Computed values

NbMo3 (space group R-3m), (0001) surface, 4.6 Å film
functional: GGA-PBEsol
specific surface energy: 3.25 J m⁻²

TaNb2VN4 (space group P3m1), (11-20) surface, 4.3 Å film
functional: HSE06
remark: doubtful: it includes the strain energy of another functional's geometry
specific surface energy: 3.36 J m⁻²